Calculated properties

Cu6S2Se (space group I4/mmm); RPA@r2SCAN; formation energy -0.2 eV per atom
Sr2HfS4 (space group Pbam), ε_[010] = -1%, uniaxial; DFT (r2SCAN); longest distance from S to its first shell of neighbours 2.640 Å; mean transverse strain 0.311 %
NiSnF6 (space group R-3), at 2.5 GPa; hybrid DFT (HSE06) (remark: without LO-TO splitting); highest zone-center phonon 632 cm⁻¹
RuRhGa2 (space group P4/mmm); DFT (r2SCAN); elastic constant C13 158.4 GPa; elastic constant C33 345.9 GPa; elastic constant C44 106.5 GPa; Poisson's ratio (Hill average) 0.299; longitudinal speed of sound in a polycrystal 5.827 km/s; transverse speed of sound in a polycrystal 3.119 km/s
Mg2GeSiN4 (space group I-4); TASK (remark: doubtful); hole mass (harmonic mean over directions) 1.455 m_e
ZnTe (space group F-43m), +0.8% uniaxial strain along [111]; DFT (r2SCAN); lowest optical phonon at the zone centre (negative if imaginary) 173.4 cm⁻¹; mean electronic relative permittivity 7.858; long-wavelength refractive index (mean over directions) 2.803; vs experimental value: unstrained ZnTe (cubic, F-43m): electronic permittivity = 7.3 (300 K); unstrained ZnTe (zincblende, F-43m): refractive index = 2.8 (at 1030 nm)
MgAgZn4Al6 (space group C2/m); DFT (LDA) (remark: doubtful: it includes the strain energy of another functional's geometry); energy of mixing from MgZn2Al3 and AgZn2Al3 in the Cmmm structure 1.043 meV/atom
CaBr3 (space group P-1), in the unit cell of SrBr3; PBEsol+D3; calculated smallest direct gap 1.858 eV
Ca3CoC4 (space group C2/m); hybrid DFT (HSE06); lowest optical phonon at the zone centre (negative if imaginary) 91.05 cm⁻¹
CaFe2Si2 (space group Fmmm); DFT-PBEsol; magnetic moment 0.3 μB per atom
LiNO3 (lithium nitrate) (space group R-3c); mBJ; calculated band gap 5.3 eV
MnPbAl2 (space group I4/mmm), in the unit cell of MnGaAl2; HISS (remark: doubtful); lowest optical phonon at the zone centre (negative if imaginary) 117.3 cm⁻¹
SiGe4C (space group P3m1), ε_[1-100] = +1.5%, uniaxial; DFT (r2SCAN); lowest optical phonon at the zone centre (negative if imaginary) 69.83 cm⁻¹
CaLaZnTaO6 (space group Cm); PBEsol+U (remark: doubtful); electron effective mass 2.04 electron masses
Hf3Se4Te2 (space group P-3m1); r2SCAN+rVV10 (remark: doubtful: it includes the strain energy of another functional's geometry); formation energy -1.4 eV per atom
CuC4N2H4Cl2 (space group C2/m), at a pressure of 3 GPa; r2SCAN+D4; largest spin moment on one atom 0.606 μB